Calculations on Na<sub>2</sub>Li<sub>2</sub>SrBi<sub>2</sub> (R-3m) with r²SCAN shifted to the HSE06 gap with spin–orbit coupling yield a n(E ⊥ c) at 589 nm of 4.11 and a refractive index n in the crystallographic c direction at λ = 589 nm of 3.97.
With r²SCAN+rVV10 shifted to the HSE06 gap, we obtain for YBrF<sub>2</sub> (R-3m) a n(E ⊥ c) at 589 nm of 1.84 and a refractive index n in the crystallographic c direction at λ = 589 nm of 1.83.
With r²SCAN+rVV10 shifted to the HSE06 gap, we obtain for UH2Cl2 (#166) a n(E ⊥ c) at 589 nm of 2.50 and a refractive index n in the crystallographic c direction at λ = 589 nm of 2.07.
Calculations on Li<sub>2</sub>EuGeSe<sub>4</sub> (I-42m) with r²SCAN shifted to the HSE06 gap yield a n(E ⊥ c) at 589 nm of 2.52 and a refractive index n in the crystallographic c direction at λ = 589 nm of 2.45.